formula  symmetry  functional  remark  formation energy per atom [eV per atom]
Ge3 Pt4 V1  I4/mmm, #139  PET-OMat-S (machine-learned potential)  -  -0.21
Sn1 Te3  Pmmn, #59  r2SCAN+rVV10  doubtful: it includes the strain energy of another functional's geometry  -0.06
Ge3 Nb2 Si3 Ta1  C2, #5  DFT-r2SCAN  -  -0.38
Cd1 Pd1 Pt4 Sb1  P4/mmm, #123  TM  -  -0.29
Ga1 Hf6 In1 N1  P3m1, #156  DFT-r2SCAN  -  -0.59
Cd1 Pb5 Se1 Te5  P3m1, #156  LAK  doubtful: it includes the strain energy of another functional's geometry  -0.47
Cu7 Ru1  Fm-3m, #225  DFT-PBEsol  -  0.15
OsCl2F6  R-3  DFT-r2SCAN  doubtful: it includes the strain energy of another functional's geometry  -1.44